Simulation summary

Task: estimate the r2SCAN result for orthorhombic Nb12IrPt3 (space group No. 47).
Answer: width of hyperbolic range 0.00 eV and mean interband ε2 from 800 to 2500 nm 69

Q: What does r2SCAN give for BaCa5Mg6 (space group Cmmm)?
A: The width of hyperbolic range is 0.00 eV and the mean interband ε2 from 800 to 2500 nm is 17.